Computed values

We ran r2SCAN on Na2P2S6 in P21/m (remark: without LO-TO splitting) and found that its highest optical phonon frequency at Γ is 672 cm⁻¹.